Within DFT (LDA), trigonal ordered W0.5Mo0.5S1.5Se0.5 in P3m1 is found to have a mean atomic volume of 17.7 Å3/atom.
Within DFT-PBE, rhombohedral Y2CdP2Br2 in R3m ((0001)-plane biaxial strain: +1.5%) is found to have a mean atomic volume of 30.5 Å3/atom.